Calculated properties

| compound | space group | method | result |
|---|---|---|---|
| AgIn3Se3Te2 | P1 | r²SCAN+rVV10 | B0 34 GPa |
| LuZrBe2Si2 | P-3m1 | r²SCAN | ρ 6.15 g cm⁻³; E_hull (compound itself excluded from the hull) 7 meV atom⁻¹; cohesive energy of the solid 5.21 eV per atom; N(EF) 0.28 per eV per atom |